Simulation summary

| compound | case | method | remark | core-level As 3d5/2 binding-energy shift (relative to the substrate's own line) [eV] | initial-state part of the As 3d5/2 shift (relative to the substrate's own line) [eV] | final-state (screening) part of the As 3d5/2 shift (relative to the substrate's own line) [eV] |
|---|---|---|---|---|---|---|
| pristine GaAs(110) | surface As atom (bonded to 3 Ga, and to W of the adsorbate; 0.2 Å below the adsorbate-free surface's top heavy atom) beside intact adsorbed WF6, adsorbed at an areal density of 0.74/nm² | r2SCAN ΔSCF on r2SCAN+rVV10 geometries | its lab check passed, but had no case like this | 0.22 | 0.15 | 0.07 |